| Compound | Space group | System | Method | Remark | Nuclear quadrupole coupling constant of ¹⁷O [MHz] |
|---|---|---|---|---|---|
| monoclinic HfO2 | P21/c | Nb_Hf–C_O complex, charge -2, spin 1/2, on the O site with 4 Hf at a mean 2.20 Å, about C1 symmetry, nucleus: O with 2 Hf at 2.03 to 2.09 Å and 1 Nb at 2.10 Å, 2.1 Å from the atom with the most spin | PBEsol on HSE06 geometries | the sign means little, as η is near 1 | -1.43 |